Calculated properties

1. tetragonal ZnAgBaAs2 (I-4m2, #119): SevenNet-l3i5 (machine-learned potential) second-order elastic constant C44 16.45 GPa, polycrystalline Poisson's ratio ν (Hill average) 0.359, aggregate compressional wave velocity VP 3.447 km s⁻¹, transverse wave speed cT in a polycrystalline solid 1.615 km s⁻¹, Debye characteristic temperature from elastic data 187.7 K
2. trigonal Hg5CdS2Te4 (P3m1, #156): MACE-MPA-0 (machine-learned potential) second-order elastic constant C44 11.55 GPa, polycrystalline Poisson's ratio ν (Hill average) 0.334, aggregate compressional wave velocity VP 2.824 km s⁻¹, transverse wave speed cT in a polycrystalline solid 1.409 km s⁻¹, Debye characteristic temperature from elastic data 145.8 K
3. trigonal Rh9TiTa2 (P-3m1, #164): PET-OMat-S (machine-learned potential) second-order elastic constant C44 126.2 GPa, polycrystalline Poisson's ratio ν (Hill average) 0.251, aggregate compressional wave velocity VP 5.825 km s⁻¹, transverse wave speed cT in a polycrystalline solid 3.358 km s⁻¹, Debye characteristic temperature from elastic data 454.3 K
4. ZrTi5O6 (P-62m): MACE-MPA-0 (machine-learned potential) second-order elastic constant C44 57.92 GPa, maximum zone-centre phonon frequency ω_max of the modelled cell 479.0 cm-1, E_mix (ref. TiO and ZrO, both P-62m) 0.923 meV per atom, polycrystalline Poisson's ratio ν (Hill average) 0.341, aggregate compressional wave velocity VP 6.810 km s⁻¹, transverse wave speed cT in a polycrystalline solid 3.344 km s⁻¹
5. In4GaN2Sb3 (R3m): PET-OMat-S (machine-learned potential) second-order elastic constant C44 14.76 GPa, polycrystalline Poisson's ratio ν (Hill average) 0.365, Vickers hardness HV from an empirical formula 2.117 GPa, aggregate compressional wave velocity VP 3.346 km s⁻¹, transverse wave speed cT in a polycrystalline solid 1.544 km s⁻¹, Debye characteristic temperature from elastic data 174.7 K
6. tetragonal Cu3Nb (P4/mmm, #123): PET-OMAD-S (machine-learned potential) second-order elastic constant C44 99.58 GPa, polycrystalline Poisson's ratio ν (Hill average) 0.342, aggregate compressional wave velocity VP 4.938 km s⁻¹, transverse wave speed cT in a polycrystalline solid 2.421 km s⁻¹, Debye characteristic temperature from elastic data 344.5 K
7. HgB2C8N8 (P-3m1): rVV10 second-order elastic constant C44 4.91 GPa, polycrystalline Poisson's ratio ν (Hill average) 0.356
8. trigonal CaSiTeO6 (P312, #149): PET-MAD-S 1.6 (machine-learned potential) second-order elastic constant C44 52.13 GPa, polycrystalline Poisson's ratio ν (Hill average) 0.267, aggregate compressional wave velocity VP 6.936 km s⁻¹, transverse wave speed cT in a polycrystalline solid 3.909 km s⁻¹, Debye characteristic temperature from elastic data 567.6 K
9. CaAl2Ge2O8 (P-3): rigid-ion Morse (force field) second-order elastic constant C44 35.91 GPa, maximum zone-centre phonon frequency ω_max of the modelled cell 974.6 cm-1, polycrystalline Poisson's ratio ν (Hill average) 0.316, aggregate compressional wave velocity VP 6.747 km s⁻¹, transverse wave speed cT in a polycrystalline solid 3.499 km s⁻¹, Debye characteristic temperature from elastic data 491.4 K
10. Sc3RuRh2Ga3 (P-62m): PET-OMAD-S (machine-learned potential) second-order elastic constant C44 57.75 GPa, polycrystalline Poisson's ratio ν (Hill average) 0.350, aggregate compressional wave velocity VP 4.935 km s⁻¹, transverse wave speed cT in a polycrystalline solid 2.371 km s⁻¹, Debye characteristic temperature from elastic data 314.7 K
11. Mg2Cd3ZnS6 (P-4m2): PET-MAD-S 1.6 (machine-learned potential) second-order elastic constant C44 29.16 GPa, polycrystalline Poisson's ratio ν (Hill average) 0.356, aggregate compressional wave velocity VP 4.812 km s⁻¹, transverse wave speed cT in a polycrystalline solid 2.276 km s⁻¹, Debye characteristic temperature from elastic data 266.6 K
12. Zn6SeTe5 (R3): MACE-MPA-0+D3(BJ) (machine-learned potential) second-order elastic constant C44 16.59 GPa, polycrystalline Poisson's ratio ν (Hill average) 0.328, aggregate compressional wave velocity VP 3.774 km s⁻¹, transverse wave speed cT in a polycrystalline solid 1.908 km s⁻¹, Debye characteristic temperature from elastic data 210.8 K